Compound & Symmetry & Theory & Remark & Highest Γ-point phonon frequency [cm-1] \\
\hline
ZnSnSe2 & R3m, #160 & r2SCAN+rVV10 & without LO-TO splitting & 212 \\